Formula; Symmetry; Functional; Remark; Energy difference ΔE with respect to the I-4m2 ordered configuration [meV per atom]
Ti3Pt3Ge2Si; C2221; r2SCAN meta-GGA; doubtful: it includes the strain energy of another functional's geometry; -1.306